DFT results

monoclinic ZrO2 [P21/c, no. 14], Cl_{O}–N_{O} pair, charge -1, spin 1/2, on the O site with 4 Zr at a mean 2.21 Å and the O site with 3 Zr at a mean 2.09 Å, about C1 symmetry, nucleus: Zr with 7 O at 2.06 to 2.30 Å, 5.56 Å from the atom with the most spin by hybrid DFT (HSE06) (remark: hardly checked against measurements for such a metal; much of the isotropic part may be the PAW potential's error; the isotropic part is numerically unsure by about 3 MHz; the orbital term is left out, and may be large; the isotropic part lacks core polarization) → ⁹¹Zr isotropic hyperfine coupling constant -5.34 MHz